Simulation summary

r²SCAN run on LuNiAl (P-62m), (11-20) surface, no spin finished: surface energy = 1.64 J/m2
r2SCAN+rVV10 with HSE06 band edges run on trigonal SrMg2As2(10-11) grown on tetragonal BaS3(101), lattice match 2 finished: E_v(SrMg2As2) - E_v(BaS3) = 1.06 eV, E_c(SrMg2As2) - E_c(BaS3) = 0.462 eV
r2SCAN+rVV10 with HSE06 band edges run on TiO2(110) [P42/mnm] grown on orthorhombic Ca3GeO(110) finished: E_v(TiO2) - E_v(Ca3GeO) = -3.33 eV, E_c(TiO2) - E_c(Ca3GeO) = -0.564 eV
r2SCAN+rVV10 run on AlB2-type ThNi2(0001) on top of cubic BeS(111)B finished: minimum atom–atom distance between film and substrate = 2.29 Å, interface dipole potential = -0.162 eV
r2SCAN+rVV10 with HSE06 band edges run on bcc V(111) contact on cubic Rb2SnCl6(111) (remark: this method failed a lab check: a barrier's change between two metals on one substrate) finished: n-type barrier height = -0.348 eV, p-type barrier height = 4.12 eV
r2SCAN+rVV10 run on 1L-MoSSe (S side down) on a graphite electrode finished: energy per unit area to separate the interface into unrelaxed slabs = 0.325 J/m2, interfacial spacing = 3.49 Å, contact work function = 4.26 eV, sheet-induced vacuum level shift = -0.371 eV
r²SCAN run on KBaHg6 (0001) surface (P-6m2) finished: H2O adsorption energy (r2SCAN) = -0.66 eV
r2SCAN+rVV10 run on hexagonal Mg(0001) on top of cubic YZn(100) finished: work of separation (WoS) = 1.87 J/m2, minimum atom–atom distance between film and substrate = 2.55 Å, contact potential difference Φ(Mg) − Φ(YZn) = -0.491 eV
a dielectric-dependent hybrid + spin-orbit coupling run on interface of β-Al1.25In0.25Ga0.5O3 with β-AlGa0.75In0.25O3 grown on β-Al1.25In0.25Ga0.5O3(001) finished: E_c(β-AlGa0.75In0.25O3) - E_c(β-Al1.25In0.25Ga0.5O3) = -0.151 eV, calculated E_g(β-Al1.25In0.25Ga0.5O3) = 6.00 eV, calculated E_g(β-AlGa0.75In0.25O3) = 5.79 eV
r2SCAN+rVV10 run on Chevrel-phase Mo3Te4(11-20) on top of tetragonal AlGaAs2(100) [zincblende (110)] (remark: this method failed a lab check: work of separation) finished: work of separation (WoS) = 0.542 J/m2
r²SCAN run on CdSe(0001)/W interface finished: interface energy = 1.74 J/m2
r2SCAN+rVV10 run on orthorhombic Pd2B(010) on top of zircon-type HfSiO4(110) (remark: this method failed a lab check: work of separation) finished: work of separation (WoS) = 1.05 J/m2
r2SCAN+rVV10 run on trigonal La2O3(0001) on top of tetragonal SrTiN2(001) finished: work of separation (WoS) = 0.702 J/m2, minimum atom–atom distance between film and substrate = 2.47 Å, interface dipole potential = 1.22 eV
r2SCAN+rVV10 run on I41/amd TbVO4(100) on P63/mmc GaS(0001) finished: work of separation (WoS) = 0.329 J/m2, minimum atom–atom distance between film and substrate = 2.94 Å, interface dipole potential = 0.255 eV
r²SCAN run on BaPuO3 (Pm-3m) finished: crystal density = 8.41 g/cc, formation energy ΔE_cp relative to the most competing phases = 46 meV atom⁻¹, atomization energy per atom = 6.05 eV/atom; vs expt.: density 8.52 g/cm³ (cubic)
r2SCAN with HSE06 band edges run on a-HfSiO4 with a Ta3Si overlayer (remark: a learned potential made the glass; doubtful) finished: p-type barrier height = 4.61 eV
r²SCAN run on La8RhGe5 (I-4) finished: first-step mass gain due to Mg uptake = 1.2 %
r2SCAN+rVV10 run on F-43m BP(110) on Fd-3m Ge(110) finished: work of separation (WoS) = 2.12 J/m2, minimum atom–atom distance between film and substrate = 2.05 Å, interface dipole potential = 0.682 eV
r2SCAN+rVV10 with HSE06 band edges run on I-42d MgGeP2(110) on Cmce KO(110) finished: E_v(MgGeP2) - E_v(KO) = 0.164 eV, E_c(MgGeP2) - E_c(KO) = -1.99 eV
r2SCAN+rVV10 run on interface between Pt(001) and rutile-type SnO2(100) (remark: this method failed a lab check: a work of adhesion's change between two substrates) finished: interfacial cleavage energy = 1.46 J/m2, adhesion work (no more than twice the surface energy of the metal) = 1.46 J/m2, θ_c = 115 °
r²SCAN run on SnTa on amorphous ZrO2 (remark: a learned potential made the glass; this method failed a lab check: effective work function on HfO₂) finished: effective workfunction Φ_eff = 4.31 eV
r2SCAN+rVV10 with HSE06 band edges run on P42/ncm AuBr(001) on F-43m BP(110) finished: E_v(AuBr) - E_v(BP) = 0.222 eV, E_c(AuBr) - E_c(BP) = 0.776 eV
r2SCAN+rVV10 run on cubic RbAu(100) on top of cubic BaSnO3(100), lattice match 2 finished: work of separation (WoS) = 1.07 J/m2, minimum atom–atom distance between film and substrate = 2.72 Å, interface dipole potential = -3.70 eV
HSE06 + spin-orbit coupling run on interface of In0.0625Ga0.9375P0.75Sb0.25 with Ga0.25Al0.75As grown on GaAs(110) finished: E_c(Ga0.25Al0.75As) - E_c(In0.0625Ga0.9375P0.75Sb0.25) = -0.0892 eV, E_v(In0.0625Ga0.9375P0.75Sb0.25) - E_v(Ga0.25Al0.75As) = 0.476 eV, calculated E_g(In0.0625Ga0.9375P0.75Sb0.25) = 1.57 eV, calculated E_g(Ga0.25Al0.75As) = 1.95 eV
r2SCAN+rVV10 run on fcc Pt(110) on top of rhombohedral TlBiTe2(0001) (remark: this method failed a lab check: work of separation) finished: work of separation (WoS) = 1.91 J/m2
r2SCAN+rVV10 run on orthorhombic PtGe2(110) on top of tetragonal Sr3SiO5(100) finished: minimum atom–atom distance between film and substrate = 1.81 Å, interface dipole potential = 2.67 eV
r2SCAN+rVV10 with HSE06 band edges run on cubic La2Hf2O7(110) grown on rhombohedral GeTe(11-20) finished: E_v(La2Hf2O7) - E_v(GeTe) = -3.13 eV, E_c(La2Hf2O7) - E_c(GeTe) = 2.07 eV
r2SCAN+rVV10 run on P63/mmc Cr2AlC(0001) on R-3m YOF(0001) (remark: this method failed a lab check: work of separation) finished: work of separation (WoS) = 0.695 J/m2
r2SCAN+rVV10 run on pyroxene-type BiGaO3(100) on top of orthorhombic Si2N2O(110) finished: work of separation (WoS) = 2.44 J/m2, minimum atom–atom distance between film and substrate = 1.62 Å, interface dipole potential = -1.22 eV
r²SCAN run on AlSb(001)/Pb interface finished: interface energy = 0.454 J/m2
r2SCAN+rVV10 with HSE06 band edges run on interface between Au(111) and Ga2O3(010) (β-gallia type) finished: n-type barrier height = 1.78 eV; vs expt.: Au on Ga2O3: Schottky barrier for electrons 1.38 eV (film, XPS)
r2SCAN+rVV10 run on hexagonal WC(10-10) on top of hexagonal CuI(11-20) finished: minimum atom–atom distance between film and substrate = 1.98 Å, interface dipole potential = 0.634 eV